Simulation summary

Q: What does PET-OMat, by classical dynamics give for Ni4VW3O16 in P2 (element: O, temperature: 1200, vacancies: 2) (remark: an upper limit, from simulated cells that differ widely)?
A: The log₁₀ D*(O) (value or upper bound, 1200 K, 2% O vacancies, uMLIP MD) is -7.93 cm²/s.